Q: What does r2SCAN meta-GGA give for monoclinic Pb₆SSe₃Te₂ [C2/m]?
A: The lowest zone-centre optic mode frequency (negative when imaginary) is -50.54 cm⁻¹.

Task: estimate the GGA-PBEsol result for trigonal BaIrRhO₆ [P312] (-1% [0001] uniaxial strain) (remark: without LO-TO splitting).
Answer: top zone-centre optical mode 682 cm⁻¹